Computed values

Task: estimate the SevenNet-0 (machine-learned potential) result for the neutral V_W defect in 2H-tungsten diselenide in P6_3/mmc (Se-rich limit, 24-atom supercell) (remark: doubtful: it includes the strain energy of another functional's geometry).
Answer: energy of formation 0.86 eV

Task: estimate the PBE+D3(BJ) result for the I_Se defect (2-fold site) in Sb2Se3 (antimony selenide) in Pnma (substituted fraction x = 1/24).
Answer: computed largest eigenvalue gap in the neighborhood of the Fermi level 0.802 eV and computed gap between the highest occupied and lowest unoccupied levels 0.000 eV
Experimentally, undoped Sb2Se3 (Pnma) has a band gap of 1.2 eV (300 K).

Task: estimate the SevenNet-0 (machine-learned potential) result for the (0001) face of In3Ni2 in P-3m1 (15.8 Å thick film).
Answer: specific surface energy 0.61 J/m2

Q: What does LDA give for GeHfN8Si4 in R3m?
A: The static k value is 19.7.

Q: What does PBEsol give for AuReO4 in I41/a (remark: doubtful)?
A: The computed E_gap is 0.82 eV.

Q: What does PBE give for the (0001) face of hcp nickel (6.1 Å thick film)?
A: The mean density of states in a window of roughly ±0.2 eV centred on EF is 2.139 states/eV per atom, the spin polarization around the Fermi energy is -84.13 % and the largest local spin magnetic moment μ_spin is 0.675 μB.

Q: What does PBE give for the (001) face of rutile germanium dioxide in P4_2/mnm (5.8 Å thick film)?
A: The conduction band minimum below the vacuum level is 5.83 eV.

Task: estimate the PBE result for the (11-20) face of AlGaSb2 in R3m (6.6 Å thick film).
Answer: valence band maximum below the vacuum level 4.75 eV

Task: estimate the PBEsol result for the neutral V_In defect (site 2 of 2) in AlIn2N3 in Cmc2_1 (calculated in a cell of 24 atoms).
Answer: M_tot per cell 3.001 μB

Task: estimate the HSEsol result for the Ta_Nb defect in sulvanite-type copper niobium sulfide (substituted fraction x = 1/4).
Answer: computed largest eigenvalue gap in the neighborhood of the Fermi level 2.594 eV and computed gap between the highest occupied and lowest unoccupied levels 2.594 eV

Task: estimate the PBE result for the neutral Se_Te defect (site 1 of 2) in SeTe2Zn3 in P3m1 (24-atom supercell, referenced to the pure elements).
Answer: energy of formation -0.44 eV

Q: What does PBE+D3(BJ) give for a neutral P vacancy (site 1 of 4) in In5P4Sb in Cm (30-atom cell, from the pure elements) (remark: doubtful: it includes the strain energy of another functional's geometry)?
A: The energy of formation is 2.39 eV.

Q: What does r2SCAN give for the C_N defect (site 2 of 3) in B6N5P in R3 (substituted fraction x = 1/20)?
A: The lattice parameter a is 4.630 Å, the c lattice constant is 13.34 Å, the average distance from the impurity site to the 4 nearest atoms is 1.619 Å and the change in average atomic volume is 0.326 %.

Q: What does r2SCAN give for the Zr_Sc defect in ScAlO3 (scandium aluminate) in R3c (Zr doping level: 12.5%)?
A: The M_tot per cell is 0.999 μB and the largest local spin magnetic moment μ_spin is 0.383 μB.

Task: estimate the r2SCAN result for CdPbS3Sn in Pm (remark: doubtful: the gap is so narrow that the bands may be inverted).
Answer: conduction-band effective mass 0.21 m0

Task: estimate the PBE result for Br substituting for S in a sheet of GeS (1 in 16).
Answer: lattice parameter a 3.657 Å, lattice parameter b 4.448 Å, thickness between the outermost atoms 3.876 Å, average distance from the impurity site to the 3 nearest atoms 2.882 Å and areal strain based on area per atom 0.394 %